Simulation summary

Ag4 Eu1 Sn4 Sr1 (space group P4mm)
functional: DFT-r2SCAN
spin polarization near the Fermi level: 39.92 %
maximum local spin moment: 6.519 μB